compound; space group; functional; remark; magnetic moment [μB/atom]
cubic PdCsBr3; Pm-3m; optB86b-vdW; -; 0.00
tetragonal Fe2CeP2; I4/mmm; r²SCAN; -; 0.06
orthorhombic MnLiRbO2; Amm2; PBEsol; -; 0.00
hexagonal SnMg2; P-62m; PBE; -; 0.00
cubic Rh3SrB; Pm-3m; PBE; -; 0.00
cubic HgMgCeLi; F-43m; r²SCAN; -; 0.00
SmAgPb; P63mc; PBE; 4f moments left out; 0.00
Yb2PI; R-3m; r²SCAN; -; 0.00